intermetallic AuAgHg₆ (#166) by DFT-PBE → calculated density 12.20 g/cm^3, average nearest-neighbor distance ⟨d_NN⟩ 2.956 Å, lattice parameter a 4.594 Å, cell length c 33.71 Å, mean distance between the Hg site and its first-shell neighbors 3.499 Å
PbZn₄S₅ (lead zinc sulfide) (#160) by DFT-PBEsol → calculated density 4.862 g/cm^3, average nearest-neighbor distance ⟨d_NN⟩ 2.365 Å, lattice parameter a 3.833 Å, cell length c 50.66 Å, mean distance between the S site and its first-shell neighbors 2.332 Å
In2AlGaSe6 (R3) by DFT-PBEsol → calculated density 5.747 g/cm^3, average nearest-neighbor distance ⟨d_NN⟩ 2.586 Å, lattice parameter a 6.688 Å, cell length c 17.91 Å, mean distance between the Se site and its first-shell neighbors 2.621 Å
cobalt(II) iodide (#123) by PBE+D3(BJ) (remark: not the ground state; doubtful) → calculated density 4.829 g/cm^3, cell length c 4.036 Å [measured: CoI2 (α, P-3m1): density 5.68 g/cm³]
L12 Ag₃Au by DFT-PBEsol → calculated density 12.96 g/cm^3, average nearest-neighbor distance ⟨d_NN⟩ 2.868 Å, lattice parameter a 4.056 Å, average of the 12 shortest interatomic distances from the Ag site 2.868 Å
ordered MgS₀.₈₇₅Se₀.₁₂₅ (#156) by DFT (LDA) → calculated density 2.322 g/cm^3, average nearest-neighbor distance ⟨d_NN⟩ 2.427 Å, lattice parameter a 3.982 Å, cell length c 25.91 Å, average of the 4 shortest interatomic distances from the Mg site 2.436 Å
AlBNSb (R3m) by DFT-PBEsol → calculated density 4.991 g/cm^3, average nearest-neighbor distance ⟨d_NN⟩ 1.843 Å, lattice parameter a 3.398 Å, cell length c 17.32 Å, average of the 3 shortest interatomic distances from the Sb site 2.218 Å
P2WO6 (Cmce) by DFT (LDA) → calculated density 4.708 g/cm^3, average nearest-neighbor distance ⟨d_NN⟩ 1.717 Å, lattice parameter a 5.201 Å, length of lattice vector b 18.36 Å, cell length c 5.050 Å, average of the 5 shortest interatomic distances from the P site 2.129 Å
WTeO₆ (#103) by DFT-PBEsol → calculated density 6.407 g/cm^3, average nearest-neighbor distance ⟨d_NN⟩ 1.874 Å, lattice parameter a 5.253 Å, cell length c 7.654 Å, average of the 5 shortest interatomic distances from the Te site 1.906 Å
Li3Na (Fm-3m) by DFT-PBEsol → calculated density 0.751 g/cm^3, average nearest-neighbor distance ⟨d_NN⟩ 3.156 Å, lattice parameter a 7.289 Å, average of the 8 shortest interatomic distances from the Na site 3.156 Å
BaPbHf₂O₆ (barium lead hafnium oxide) (#25) by DFT-PBEsol → calculated density 9.354 g/cm^3, average nearest-neighbor distance ⟨d_NN⟩ 2.163 Å, lattice parameter a 4.125 Å, length of lattice vector b 5.839 Å, cell length c 5.878 Å, average of the 6 shortest interatomic distances from the Hf site 2.073 Å
Sc2InGaAl2N6 (C2), C2 order with 43% unlike pairs by DFT-PBEsol → calculated density 5.565 g/cm^3, average nearest-neighbor distance ⟨d_NN⟩ 2.085 Å, lattice parameter a 10.17 Å, length of lattice vector b 9.222 Å, cell length c 5.326 Å, β (conventional cell) 99.69 degrees